Computed values

compound	symmetry	theory	computed smallest direct gap [eV]
Ge2SnSiO8	Pmmm	r²SCAN+rVV10	2.282